Simulation summary

interstitial H near the interface of Al2O3 on As-terminated In0.5Ga0.5As(001), 1.2 Å into the In0.5Ga0.5As from interface 2, the lower As-terminated (001) face of In0.5Ga0.5As against Al2O3, bonded to 1 As at charge +1, bonded to 1 As at charge -1; HISS (remark: one site in one model; one charge is only metastable; the same calculation in HSE06 missed its lab check); ε(+1/0) − E_VBM, In0.5Ga0.5As 1.16 eV